Computed values

With r2SCAN, we obtain for a Bi-for-Nb substitution in orthorhombic ordered ZrTa₀.₅Nb₀.₅N₂ (Pmm2) (substituted fraction x = 1/4) a density of states within about 0.4 eV of the Fermi energy of 0.334 states/eV per atom.

Calculations on hexagonal TaWS₄ (P6̄m2) with rVV10 yield a density of states within about 0.4 eV of the Fermi energy of 0.333 states/eV per atom.

Calculations on a neutral Se-on-Pt antisite (next to 3 S and 3 Se) in Pt3S2Se4 (P-3m1) (36-atom cell) with LDA (remark: doubtful: the average over energy may be far from the value at the Fermi level itself, and can even change the other way) yield a density of states within about 0.4 eV of the Fermi energy of 0.248 states/eV per atom.

With r2SCAN, we obtain for hexagonal ordered PdTe₀.₅Se₀.₅ (P6̄m2) a density of states within about 0.4 eV of the Fermi energy of 0.504 states/eV per atom.